When Ba$_2$La$_2$O$_5$ (P4/mmm, tetragonal) is calculated with DFT (r2SCAN), the theoretical band gap is 2.4 eV.